* Sc4As3Se in Pm-3m: HSEsol Poisson's ratio (Hill average) 0.224, longitudinal speed of sound in a polycrystal 6.091 km/s, transverse speed of sound in a polycrystal 3.634 km/s, elastic Debye temperature 443.0 K
* MgCd3Se4 in P-43m: PBEsol Poisson's ratio (Hill average) 0.363, longitudinal speed of sound in a polycrystal 3.758 km/s, transverse speed of sound in a polycrystal 1.741 km/s, elastic Debye temperature 192.9 K
* Ta3Ir in Pm-3n: PET-OMat-S (machine-learned potential) Poisson's ratio (Hill average) 0.306, longitudinal speed of sound in a polycrystal 4.540 km/s, transverse speed of sound in a polycrystal 2.400 km/s, elastic Debye temperature 309.1 K
* RuPdAs in F-43m: PBEsol Poisson's ratio (Hill average) 0.337, longitudinal speed of sound in a polycrystal 5.456 km/s, transverse speed of sound in a polycrystal 2.706 km/s, elastic Debye temperature 362.2 K
* L12 CrCo3 in Pm-3m: r2SCAN (remark: doubtful) Poisson's ratio (Hill average) 0.155
* Ba3CaO4 in Pm-3m: r2SCAN Poisson's ratio (Hill average) 0.281, longitudinal speed of sound in a polycrystal 5.053 km/s, transverse speed of sound in a polycrystal 2.789 km/s, elastic Debye temperature 342.3 K
* body-centered cubic Na: AM05 Poisson's ratio (Hill average) 0.344; vs observed: Poisson's ratio 0.34 (bcc, 298 K, annealed)
* Ta3Pt in Pm-3n: PET-OMAD-S (machine-learned potential) Poisson's ratio (Hill average) 0.309, longitudinal speed of sound in a polycrystal 4.431 km/s, transverse speed of sound in a polycrystal 2.329 km/s, elastic Debye temperature 302.4 K
* PtS in Fm-3m: BEEF-vdW Poisson's ratio (Hill average) 0.387, longitudinal speed of sound in a polycrystal 3.940 km/s, transverse speed of sound in a polycrystal 1.691 km/s, elastic Debye temperature 223.9 K
* antifluorite K2ReBr6: r2SCAN (remark: not the ground state) Poisson's ratio (Hill average) 0.283, longitudinal speed of sound in a polycrystal 2.459 km/s, transverse speed of sound in a polycrystal 1.352 km/s, elastic Debye temperature 142.0 K
* Ta2MoFe in Fm-3m: PBEsol Poisson's ratio (Hill average) 0.298, longitudinal speed of sound in a polycrystal 5.337 km/s, transverse speed of sound in a polycrystal 2.862 km/s, elastic Debye temperature 385.2 K
* rock-salt MgSe in Fm-3m: PBEsol Poisson's ratio (Hill average) 0.222, longitudinal speed of sound in a polycrystal 5.407 km/s, transverse speed of sound in a polycrystal 3.234 km/s, elastic Debye temperature 391.0 K
* Zn6GeO8 in Fm-3m: MACE-MPA-0 (machine-learned potential) Poisson's ratio (Hill average) 0.341, longitudinal speed of sound in a polycrystal 6.014 km/s, transverse speed of sound in a polycrystal 2.954 km/s, elastic Debye temperature 447.5 K
* W3Ir in Pm-3n: r2SCAN Poisson's ratio (Hill average) 0.309, longitudinal speed of sound in a polycrystal 5.190 km/s, transverse speed of sound in a polycrystal 2.728 km/s, elastic Debye temperature 363.5 K
* ScFe2GeC in Cmcm: PBEsol (remark: doubtful: it relaxed to a cell whose proportions differ from the given one's by over 8%) Poisson's ratio (Hill average) 0.336, longitudinal speed of sound in a polycrystal 6.527 km/s, transverse speed of sound in a polycrystal 3.246 km/s, elastic Debye temperature 468.7 K
* Ti6PdSb in Pm-3: r2SCAN Poisson's ratio (Hill average) 0.288, longitudinal speed of sound in a polycrystal 5.907 km/s, transverse speed of sound in a polycrystal 3.223 km/s, elastic Debye temperature 418.0 K
* ZrFe2Zn20 in Fd-3m: PBEsol Poisson's ratio (Hill average) 0.256, longitudinal speed of sound in a polycrystal 5.141 km/s, transverse speed of sound in a polycrystal 2.943 km/s, elastic Debye temperature 405.3 K
* HfZrW4 in F-43m: PBEsol Poisson's ratio (Hill average) 0.321, longitudinal speed of sound in a polycrystal 4.797 km/s, transverse speed of sound in a polycrystal 2.462 km/s, elastic Debye temperature 313.2 K
* MnRe5Cd2Ge4 in Cmmm: PBEsol (remark: not the ground state) Poisson's ratio (Hill average) 0.285, longitudinal speed of sound in a polycrystal 4.906 km/s, transverse speed of sound in a polycrystal 2.691 km/s, elastic Debye temperature 344.5 K
* MnCo4Te6 in R-3: PBEsol (remark: not the ground state) Poisson's ratio (Hill average) 0.302, longitudinal speed of sound in a polycrystal 4.360 km/s, transverse speed of sound in a polycrystal 2.321 km/s, elastic Debye temperature 291.5 K
* Ni6In2N in Fm-3m: PBEsol Poisson's ratio (Hill average) 0.353, longitudinal speed of sound in a polycrystal 5.273 km/s, transverse speed of sound in a polycrystal 2.515 km/s, elastic Debye temperature 370.7 K
* Cu2CdO4 in Fd-3m: SevenNet-l3i5 (machine-learned potential) Poisson's ratio (Hill average) 0.430
* MgCrAlO4 spinel in Imma: PBEsol Poisson's ratio (Hill average) 0.366, longitudinal speed of sound in a polycrystal 7.956 km/s, transverse speed of sound in a polycrystal 3.652 km/s, elastic Debye temperature 572.0 K
* gamma′-Pt3Al: PBEsol Poisson's ratio (Hill average) 0.315, longitudinal speed of sound in a polycrystal 4.761 km/s, transverse speed of sound in a polycrystal 2.477 km/s, elastic Debye temperature 338.1 K
* CrPd3Pt in Cm: r2SCAN Poisson's ratio (Hill average) 0.368, longitudinal speed of sound in a polycrystal 4.482 km/s, transverse speed of sound in a polycrystal 2.046 km/s, elastic Debye temperature 279.3 K
* Fe2CoSi in I4/mmm: PBEsol Poisson's ratio (Hill average) 0.374, longitudinal speed of sound in a polycrystal 6.578 km/s, transverse speed of sound in a polycrystal 2.952 km/s, elastic Debye temperature 452.9 K
* Ba3AlO in Pm-3m: PBEsol Poisson's ratio (Hill average) 0.288, longitudinal speed of sound in a polycrystal 3.540 km/s, transverse speed of sound in a polycrystal 1.930 km/s, elastic Debye temperature 203.6 K
* YMnAl3 in Pm-3m: PBEsol Poisson's ratio (Hill average) 0.288, longitudinal speed of sound in a polycrystal 6.177 km/s, transverse speed of sound in a polycrystal 3.368 km/s, elastic Debye temperature 424.6 K
* Ir3Fe2Ni2 in Cmcm: PBEsol Poisson's ratio (Hill average) 0.268, longitudinal speed of sound in a polycrystal 5.435 km/s, transverse speed of sound in a polycrystal 3.061 km/s, elastic Debye temperature 439.9 K
* PtSe2 in Pa-3: r2SCAN Poisson's ratio (Hill average) 0.356, longitudinal speed of sound in a polycrystal 4.217 km/s, transverse speed of sound in a polycrystal 1.996 km/s, elastic Debye temperature 247.4 K
* KRbLiHgF6 in F-43m: PBEsol (remark: doubtful) Poisson's ratio (Hill average) 0.349, transverse speed of sound in a polycrystal 1.728 km/s, elastic Debye temperature 235.5 K
* Mn3Cr8Si5 in Pm-3m: MACE-MPA-0 (machine-learned potential) Poisson's ratio (Hill average) 0.318, longitudinal speed of sound in a polycrystal 5.741 km/s, transverse speed of sound in a polycrystal 2.968 km/s, elastic Debye temperature 440.8 K